Calculated properties

PBE0-D3(BJ) on r2SCAN+rVV10 geometries run on amorphous BN with sp² bonding, reaction B-N + NH3 → B-NH2 + H-N of one molecule with one B-N bond, one representative bond, d(B–N) = 1.46 Å, forming ∠B–N–B = 106° and 128°, attacked B bound to 3 N, leaving N to 3 B (remark: the glass is a bond-switching model; the highest of 2 saddles) finished: calculated gap of the cell at Γ (at the transition state) = 4.04 eV
PBE0-D3(BJ) on r2SCAN+rVV10 geometries run on OSG network (SiCOH) of composition Si27C18O45H54 with 1.5 silicon atoms per CH3 group, reaction Si-CH3 + HF → Si-F + CH4 of one molecule with one Si-CH3 bond, attack at the Si of one SiO3C1 unit, 1.83 Å bond picked for low saddle-point energy, leaving C attached to 3 H and 1 Si at 109°, 110° and 113° to this bond (remark: the glass is a bond-switching model) finished: calculated gap of the cell at Γ (before the molecule comes) = 7.91 eV, calculated gap of the cell at Γ (with the molecule beside it, before it reacts) = 7.86 eV, calculated gap of the cell at Γ (at the transition state) = 7.87 eV, calculated gap of the cell at Γ (in the product) = 7.86 eV
PBE0-D3(BJ) on r2SCAN+rVV10 geometries run on vitreous Al2SiO5, reaction Al-O + H2O → Al-OH + H-O of one molecule with one Al-O bond, one typical site: 1.87 Å bond, attacked Al with 5 O neighbors, leaving O with 4 Al neighbors, angles to the bond 84°, 123° and 138° (remark: a learned potential made the glass) finished: calculated gap of the cell at Γ (before the molecule comes) = 6.47 eV, calculated gap of the cell at Γ (with the molecule beside it, before it reacts) = 6.42 eV, calculated gap of the cell at Γ (in the product) = 6.46 eV
PBE0-D3(BJ) on r2SCAN+rVV10 geometries run on vitreous HfAl2O5, reaction Hf-O + H2O → Hf-OH + H-O of one molecule with one Hf-O bond, at a representative 2.08 Å Hf–O bond, with the attacked Hf coordinated by 7 O, and the leaving O by 1 Al and 3 Hf at 100°, 100° and 115° to that bond (remark: a learned potential made the glass) finished: calculated gap of the cell at Γ (before the molecule comes) = 6.58 eV
PBE0-D3(BJ) on r2SCAN+rVV10 geometries run on hydrogenated a-Si containing 10 atomic percent hydrogen (represented by H12Si108), reaction Si-H + H2 → Si-H + H2 of one molecule with one Si-H bond, at one 1.49 Å bond picked for a low transition state, with the attacked Si bonded to 2 H and 2 Si, and the leaving H to 1 Si (remark: a learned potential made the glass; the highest of 2 saddles; a higher saddle may lie on the way) finished: calculated gap of the cell at Γ (at the transition state) = 1.80 eV
r2SCAN+rVV10 run on Si44O66 model of amorphous SiOₓ with x = 1.5, reaction Si-Si + NH3 → Si-NH2 + H-Si of one molecule with one Si-Si bond, at one 2.34 Å bond picked as typical, with the attacked Si bonded to 2 O and 2 Si, and the leaving Si to 4 Si at angles of 96°, 97° and 104° to the bond (remark: the glass is a bond-switching model; the highest of 2 saddles) finished: calculated gap of the cell at Γ (at the transition state) = 2.03 eV
PBE0-D3(BJ) on r2SCAN+rVV10 geometries run on hybrid organosilica glass (SiCOH) with CH2 substituted for one in four bridging oxygens (simulation cell Si32C16O48H32), reaction Si-O + NH3 → Si-NH2 + H-O of one molecule with one Si-O bond, breaking one 1.62 Å bond, chosen for its low saddle-point energy, between an attacked Si with 4 O ligands and a leaving O linking 2 Si at an angle of 162° (remark: the glass is a bond-switching model) finished: calculated gap of the cell at Γ (before the molecule comes) = 7.01 eV, calculated gap of the cell at Γ (with the molecule beside it, before it reacts) = 6.97 eV, calculated gap of the cell at Γ (at the transition state) = 6.76 eV, calculated gap of the cell at Γ (in the product) = 6.64 eV
PBE0-D3(BJ) on r2SCAN+rVV10 geometries run on hydrogenated amorphous SiCN with 39 atomic percent hydrogen (simulated as Si36N22C28H54), reaction Si-C + H2O → Si-OH + H-C of one molecule with one Si-C bond, at one 1.91 Å Si–C bond selected for a low transition-state energy, attacked Si coordinated by 1 N and 3 C, leaving C by 4 Si at 99°, 102° and 108° to that bond (remark: the glass is a bond-switching model) finished: calculated gap of the cell at Γ (before the molecule comes) = 5.46 eV, calculated gap of the cell at Γ (with the molecule beside it, before it reacts) = 5.46 eV, calculated gap of the cell at Γ (in the product) = 5.49 eV